TaMnNi2 (I4/mmm) by MS-B86bl => D(E) averaged from about 0.4 eV below to about 0.4 eV above E$_{F}$ 0.635 states/eV per atom, spin polarisation in the vicinity of the Fermi level -37.19 %, maximum atom-resolved spin moment 2.515 μB
NbS2 (R-3m) by mTASK => D(E) averaged from about 0.4 eV below to about 0.4 eV above E$_{F}$ 0.485 states/eV per atom